{"formula": "Cu₆Cd₃MgSi₂", "sg": "P3m1, No. 156", "xc": "TM", "remark": "doubtful: it includes the strain energy of another functional's geometry", "heat of formation [eV atom⁻¹]": -0.12}
{"formula": "VTi₂Ge₂", "sg": "P4/mbm, No. 127", "xc": "HSE06 hybrid DFT", "remark": "doubtful: it includes the strain energy of another functional's geometry", "heat of formation [eV atom⁻¹]": -0.64}
{"formula": "CoPt3Cu5", "sg": "Fmm2", "xc": "DFT (PBEsol)", "heat of formation [eV atom⁻¹]": -0.04}
{"formula": "ZnPtSr", "sg": "P6̄m2, No. 187", "xc": "r2SCAN meta-GGA", "heat of formation [eV atom⁻¹]": -0.77}
{"formula": "Cu4Sn", "sg": "P4/nbm", "xc": "r2SCAN meta-GGA", "heat of formation [eV atom⁻¹]": 0.15}
{"formula": "NiHf₄Si", "sg": "P4/mcc, No. 124", "xc": "r2SCAN meta-GGA", "heat of formation [eV atom⁻¹]": -0.52}
{"formula": "MnGa2O4", "sg": "Fd-3m", "xc": "HSE06 hybrid DFT", "remark": "not the ground state", "heat of formation [eV atom⁻¹]": -2.02}
{"formula": "La₄CaN₄", "sg": "I4/m, No. 87", "xc": "r²SCAN+SOC", "remark": "doubtful: it includes the strain energy of another functional's geometry", "heat of formation [eV atom⁻¹]": -1.31}
{"formula": "AlAuTa", "sg": "P4/nmm, No. 129", "xc": "PET-OMat-S (machine-learned potential)", "heat of formation [eV atom⁻¹]": -0.26}
{"formula": "Sr-åkermanite (distrontium magnesium disilicate)", "xc": "vdW-DF-C09", "remark": "doubtful: it includes the strain energy of another functional's geometry", "heat of formation [eV atom⁻¹]": -3.19, "experiment": "formation enthalpy = -921.74 kcal/mol (298 K)"}
{"formula": "Al₄GaInCdLa", "sg": "P4mm, No. 99", "xc": "PET-OMAD-S (machine-learned potential)", "heat of formation [eV atom⁻¹]": -0.09}
{"formula": "Ge₂CSn₃Si₂", "sg": "Cm, No. 8", "xc": "r2SCAN meta-GGA", "heat of formation [eV atom⁻¹]": 0.29}
{"formula": "Co₂Fe₂Mn₃", "sg": "R3m, No. 160", "xc": "MACE-MPA-0 (machine-learned potential)", "heat of formation [eV atom⁻¹]": 0.06}
{"formula": "Zn₃Mg₂S₄Te", "sg": "R3m, No. 160", "xc": "r²SCAN+rVV10", "remark": "doubtful: it includes the strain energy of another functional's geometry", "heat of formation [eV atom⁻¹]": -1.07}
{"formula": "Hg2CuTi-type CoMn₂Ge", "xc": "DFT (PBEsol)", "remark": "doubtful", "heat of formation [eV atom⁻¹]": -0.20}
{"formula": "Ca2GaAl2", "sg": "C2/m", "xc": "PET-OMat-S (machine-learned potential)", "heat of formation [eV atom⁻¹]": -0.34}
{"formula": "Ru8Si3Ge9", "sg": "P1", "xc": "r2SCAN meta-GGA", "remark": "doubtful: the cells may differ in a second way, such as a distortion that only some of them made, so their differences needn't come from the stated change", "heat of formation [eV atom⁻¹]": -0.38}
{"formula": "AlZn₂CaSi", "sg": "Imm2, No. 44", "xc": "PET-OMat-S (machine-learned potential)", "heat of formation [eV atom⁻¹]": -0.33}
{"formula": "SnSO₅", "sg": "C2/c, No. 15", "xc": "r2SCAN meta-GGA", "heat of formation [eV atom⁻¹]": -1.56}
{"formula": "AlPdPtMg", "sg": "F4̄3m, No. 216", "xc": "MACE-MPA-0 (machine-learned potential)", "heat of formation [eV atom⁻¹]": -0.90}
{"formula": "CuAuRh₂Sc₄", "sg": "R3̄m, No. 166", "xc": "SOGGA", "remark": "doubtful: it includes the strain energy of another functional's geometry", "heat of formation [eV atom⁻¹]": -0.70}
{"formula": "BeP2", "sg": "C2/c", "xc": "DFT-LDA", "remark": "doubtful: it includes the strain energy of another functional's geometry", "heat of formation [eV atom⁻¹]": -0.35}
{"formula": "AgCo2NiF8", "sg": "Cmmm", "xc": "DFT (PBEsol)", "remark": "not the ground state", "heat of formation [eV atom⁻¹]": -1.52}
{"formula": "Pu2TaRh9", "sg": "P-3m1", "xc": "mBEEF", "remark": "doubtful: it includes the strain energy of another functional's geometry", "heat of formation [eV atom⁻¹]": -0.30}